First-principles data

We ran HISS on TaNb5S6 (P-31m) (remark: without LO-TO splitting) and found that its highest zone-center phonon is 397 cm⁻¹.
We ran PBEsol on tetragonal Ti5Cr (P4/mmm) and found that its bulk modulus is 125 GPa.
When trigonal Sn2Si3C4Ge (P3m1) is calculated with PBEsol, the lowest optical phonon at the zone centre (negative if imaginary) is 67.93 cm⁻¹.
When orthorhombic NbWAsP (Imm2) is calculated with r²SCAN+D3(BJ)-ATM, the volume is 15.8 Å³ per atom.
We ran r2SCAN on monoclinic Cd2Sn2S3Se (Cm) and found that its lowest optical phonon at the zone centre (negative if imaginary) is 33.54 cm⁻¹, its mean electronic relative permittivity is 9.516 and its long-wavelength refractive index (mean over directions) is 3.085.
We ran r²SCAN+rVV10 on TaGaSeCl4 (C2) (-2% uniaxial strain along [100]) and found that its energy relative to the unstrained cell is 0.727 meV/atom and its uniaxial stress, positive in tension is -0.439 GPa.
When tetragonal Li2BaSbP (I4mm) is calculated with PBEsol (remark: without LO-TO splitting), the highest zone-center phonon is 376 cm⁻¹.
We ran PBEsol on cubic Ag3NbSe4 (P-43m) and found that its electron effective mass is 1.17 electron masses.
When trigonal Ta4Zr2C3 (P3m1) is calculated with r²SCAN-L, the density of states within about 0.2 eV of the Fermi level is 0.727 states/eV per atom.
We ran PBEsol on Ti3RuCN3 (P4mm) and found that its volume is 9.5 Å³ per atom.
When tetragonal Y2LiSb4 (P-4m2) (on the lattice of Y2ZnSb4) is calculated with PBEsol, the theoretical band gap is 0.00 eV.
When orthorhombic HfTi2FeOs2Al6 (Imm2) is calculated with PBEsol, the volume is 14.3 Å³ per atom.
We ran rVV10 on hexagonal NbSnS2Se2 (P-6m2) and found that its lowest optical phonon at the zone centre (negative if imaginary) is 15.76 cm⁻¹.
We ran GFN1-xTB (tight binding) on trigonal TaSi4C5 (P3m1) and found that its volume is 11.8 Å³ per atom.
When monoclinic P4Se4Br3Cl (Cm) is calculated with r²SCAN+D3(BJ), the volume is 25.4 Å³ per atom.
We ran r²SCAN+SOC on cubic BaCaAuAg (F-43m) and found that its density of states within about 0.2 eV of the Fermi level is 0.637 states/eV per atom and its mean Fermi velocity is 4.942 10⁵ m/s.
We ran PBEsol on rhombohedral Cd3SnS3Se (R3m) and found that its lowest optical phonon at the zone centre (negative if imaginary) is 52.74 cm⁻¹.
When monoclinic Pb2SiS4 (P21/m) is calculated with MVS, the hole mass (harmonic mean over directions) is 0.543 m_e.
When wurtzite CdS (P63mc) (-1% uniaxial strain along [0001]) is calculated with AM05, the energy relative to the unstrained cell is 0.615 meV/atom and the uniaxial stress, positive in tension is -0.654 GPa.
When orthorhombic AgBiSF2 (Cmcm) is calculated with HSE06, the theoretical band gap is 3.21 eV.
When orthorhombic PdAgO2 (Pmmm) is calculated with PBEsol+DMFT, the largest lasting moment of a d shell in the paramagnet is 0.030 μB, the largest instantaneous moment of a d shell is 0.869 μB and the mass enhancement of the quasiparticles is 1.016.
When cubic KAgNaIrH6 (F-43m) is calculated with RPA@r²SCAN, the formation energy is -0.13 eV per atom.
When orthorhombic SrCdCu4O6 (Pmm2) (+3.6% biaxial strain in the (001) plane) is calculated with r2SCAN, the lattice constant a is 4.106 Å, the lattice constant b is 11.13 Å, the lattice constant c is 3.398 Å, the density is 5.880 g/cm³, the mean distance to the nearest neighbour is 1.988 Å and the shortest distance from Cd to its first shell of neighbours is 2.267 Å.
When monoclinic BaCuBSe3 (C2/m) (at 6 GPa) is calculated with PBEsol (remark: without LO-TO splitting), the highest zone-center phonon is 744 cm⁻¹.